crystal & case & theory & remark & result \\
\hline
amorphous Si3N4 surface bearing 4.3 fluorine atoms and 4.3 NH groups per square nanometer & etch step (*N)2SiF2 + HF(g) → (*N)SiF3 + *NH (HF breaking the Si-N back bond; once the site has reacted with 1 HF), fourfold-coordinated Si, initially 1.58/1.58 Å from its F neighbors and 1.72/1.74 Å from its N neighbors, 1.72 Å bond dissociates, 1.16 nm² simulation cell & r2SCAN+rVV10 & this method missed its lab check on barriers; its edge-sharing tetrahedra may be unusually reactive; one patch of a glass that a learned potential made; one site of one small amorphous model; the surface is metastable, as it has a lower form & activation barrier (from the adsorbed state) 1.06 eV; transition-state energy (relative to the separated reactants) 0.62 eV; reverse barrier 1.71 eV \\
hydroxylated monoclinic HfO2(-111), with 2.3 terminal OH and 2.3 bridging OH per nm² & etch step *Hf + *OH + HF(g) → *Hf-F + H2O(g) (HF turning OH into H2O), 1.31 nm² cell & HSE06-D3(BJ)//r2SCAN+rVV10 & not checked against measurements; a barrierless path may exist; a higher saddle may lie on the way; a lower path may exist; the saddle covers only a later part of the step & activation barrier (from the start of the path) 0.11 eV; transition-state energy (relative to the separated reactants) -1.35 eV \\
Br/Si(001)-(2×1), Br-covered everywhere but the reaction site & reaction SiH3CH3(g) → SiH2CH3* + H* (dissociative adsorption) at the two atoms of one dimer (bare Si and bare Si), in-plane supercell area 2.36 nm² & HSE06-D3(BJ)//r2SCAN+rVV10 with a CCSD(T) cluster correction & r2SCAN+rVV10 missed its lab check on barriers & activation barrier (from the adsorbed state) 0.39 eV; transition-state energy (relative to the separated reactants) -0.37 eV; reverse barrier 2.11 eV \\
otherwise H-covered Si(110) & reaction PH3(g) → PH2* + H* (dissociative adsorption) at two bonded surface atoms (bare Ge and bare Ge), 1.25 nm² cell & RPBE//r2SCAN+rVV10 & r2SCAN+rVV10 missed its lab check on barriers & activation barrier (from the adsorbed state) 0.78 eV; transition-state energy (relative to the separated reactants) 0.56 eV; reverse barrier 1.47 eV \\
methylated a-SiO2 (SiOCH model) with 2.8 Si-CH3 and 1.4 OH per nm² & reaction O-H* + AlHMe2 → O-AlMe2* + H2 (AlHMe2 = hydridodimethylaluminium), in-plane cell area 1.45 nm² & optB88-vdW//r2SCAN+rVV10 & r2SCAN+rVV10 missed its lab check on barriers; one patch of a glass that a learned potential made; the slab may have a lower form & activation barrier (from the adsorbed state) 0.37 eV; transition-state energy (relative to the separated reactants) -0.78 eV \\
Ru(0001) surface covered by disordered RuO2 with 3.8 OH/nm² (Ru native-oxide model) & reaction AcOH → OAc* + H* (by O-H scission; AcOH = acetic acid), in-plane cell area 1.57 nm² & rev-vdW-DF2//r2SCAN+rVV10 & r2SCAN+rVV10 missed its lab check on barriers; a lower path may exist; its electronic state is in doubt; one patch of a glass that a learned potential made; the saddle may be that of another motion & activation barrier (from the adsorbed state) 0.51 eV; transition-state energy (relative to the separated reactants) -0.72 eV \\
hydroxylated MgO(111) whose bridging OH density is 13.1 nm⁻² & reaction O-H* + HfCl4 → O-HfCl3* + HCl (first ligand exchange), in-plane supercell area 0.91 nm² & ωB97M-V//r2SCAN+rVV10 & r2SCAN+rVV10 missed its lab check on barriers & activation barrier (from the adsorbed state) 0.62 eV; transition-state energy (relative to the separated reactants) -2.03 eV; reverse barrier (from the adsorbed products) 0.58 eV \\
OH-terminated amorphous Al2O3 (7.2 OH nm⁻²) & reaction O-H* + Si3H8 → O-SiH(SiH3)2* + H2, in-plane cell area 1.11 nm² & ωB97M-V//r2SCAN+rVV10 & r2SCAN+rVV10 missed its lab check on barriers; a higher saddle may lie on the way; includes a surface proton's move; one patch of a glass that a learned potential made; other bonds change too; the slab has a lower form & activation barrier (from the adsorbed state) 1.24 eV \\